With DFT (r2SCAN), we obtain for CoFe₇ (space group Im-3m) a magnetic polarization J of 2.55 T and a P(E_F) of -64 %.
Calculations on Sr2YPd3Sb4 (space group P-4m2) with r2SCAN+rVV10 yield a N(E_F) including spin-orbit coupling of 0.48 per eV per atom.
Calculations on Rb₂NaCmF₆ (space group I4/m) with DFT (r2SCAN) yield an abs(C_Q) for Na of 0.280 MHz and a highest nuclear quadrupole resonance frequency of sodium of 0.140 MHz.
Calculations on C₁₆H₁₃FN₂O₂ (space group P-1) with r2SCAN+rVV10 yield an effective electron mass along a direction 22° from [010] of 6.6 mₑ, an electron m* at 14° relative to [1−11] of 12 mₑ and an electron m* at 17° relative to [10−1] of 24 mₑ.
With DFT (r2SCAN), we obtain for YSc2Ni (space group Pnma) an Y 4d PDOS at E_F (states/eV/Y atom) of 0.67, a Sc 3d PDOS at E_F (states/eV/Sc atom) of 0.67 and a Ni 3d PDOS at E_F (states/eV/Ni atom) of 0.18.
With r2SCAN+rVV10, we obtain for HgSr₂O₂At₂ (space group C2/m) an electron effective mass m_e* at 12° from a of 0.28 mₑ, an electron m* at 12° relative to the a–b plane normal of 0.36 mₑ and an effective mass of electrons along the crystallographic b axis of 0.39 mₑ.
With DFT (r2SCAN), we obtain for Rb6CdO4 (space group P63mc) an average Bader volume per Rb atom of 25.3 Å3, an average Bader volume per Cd atom of 16.9 Å3 and an average Bader volume per O atom of 19.1 Å3.
With DFT (r2SCAN), we obtain for Sn₂GaBa₂ (space group C2/m) a N(E_F) of 0.32 per eV per atom.
Calculations on CdCu₂Zr (space group Fm-3m) with DFT (r2SCAN) yield an interband imaginary permittivity ε″ at 3 eV of 9.7 and an interband imaginary permittivity ε″ at 5 eV of 15.
Calculations on CoMgSc (space group Cmcm) with DFT (r2SCAN) yield a Curie temperature (Tc) of 521 K, a molecular-field ordering temperature of 791 K, a paramagnetic Curie temperature θ_p of 791 K and a magnon bandwidth of 976 meV.
With DFT (r2SCAN), we obtain for AuZrHfN (space group Cmcm) a n(N 2p) per atom summed over filled states of 4.1 and a DOS-weighted average of E − E_F over occupied N 2p states of -5.44 eV.
With r2SCAN + SOC, we obtain for Sn₂MgSrSe₄ (space group P2/m) a hole-band spin splitting of 0.00 meV, a valence-band spin-splitting constant of 0.00 eV Å, a spin-splitting energy ΔE (CB) of 0.00 meV and a spin-splitting coefficient α_CB of 0.00 eV Å.
With r2SCAN+rVV10, we obtain for SbAs (space group R-3m) an optical reflectivity R at 450 nm of 66 %, an optical reflectivity R at 550 nm of 60 %, an optical reflectivity R at 633 nm of 60 % and an optical reflectivity R at 650 nm of 60 %.
With r2SCAN shifted to the HSE06 gap, we obtain for NpLi₈Se₆ (space group R-3) a long-wavelength refractive index of 2.22, a high-frequency dielectric constant of 4.93, an optical constant n at 589 nm of 2.35, a long-wavelength birefringence of 0.029, a refractive-index anisotropy at 589 nm of 0.044 and a photon energy at which the direct absorption coefficient reaches 1 μm⁻¹ of 2.68 eV.
With r2SCAN+U, we obtain for Ta₃WP₆O₂₄ (space group R3) a m_n* parallel to the (001) plane of 6.1 mₑ and a conduction-band effective mass along c of 6.1 mₑ.
Calculations on ScZn₃K₂F₁₂ (space group R-3m) with DFT (r2SCAN) yield a ΔH_f of -2.93 eV per atom.
Calculations on AlW₃ (space group Cmmm) with DFT (r2SCAN) yield a main component V_zz of the EFG tensor at Al of -2.44 ×10²¹ V/m², an asymmetry parameter of the electric field gradient at Al of 0.88, an abs(C_Q) for Al of 8.63 MHz and a highest nuclear quadrupole resonance frequency of aluminum of 2.33 MHz.
Calculations on Hf₃RhS₆ (space group R-3) with DFT (r2SCAN) yield an incompressibility of 71 GPa.
With DFT (r2SCAN), we obtain for Mo₈Ti (space group C2/m) (remark: metallic, and in good metals electrons carry most of the heat) a B/G of 2.29, a speed of sound (longitudinal) of 6.46 km s⁻¹, a shear-wave speed c_s of 3.39 km s⁻¹, an average elastic wave velocity v_m of 3.79 km s⁻¹, a Debye temperature of 452 K and a minimum lattice thermal conductivity of 1.2 W/(m·K).
With DFT (r2SCAN), we obtain for Al₄Ag₅Ca₂ (space group Fmmm) a (ρλ)_max (worst transport axis) of 22.9 ×10⁻¹⁶ Ω m².
With hybrid DFT (HSE06), we obtain for BaBiAlO4 (space group P21/m) a theoretical band gap of 4.13 eV.
Calculations on Na₂NiC₂O₆ (space group R-3) with r2SCAN+U shifted to the HSE06 gap yield an ordinary refractive index at 589 nm of 1.73 and a refractive index at 589 nm for light polarized along c of 1.53.
With DFT (r2SCAN), we obtain for PdNiLaGe₂ (space group P4/nmm) a shortest Ni–Ge bond length of 2.39 Å, a shortest Pd–Ge bond length of 2.56 Å and a shortest La–Ge bond length of 3.19 Å.
With hybrid DFT (HSE06), we obtain for GdLi₈O₆ (space group R-3) a theoretical band gap of 0.00 eV.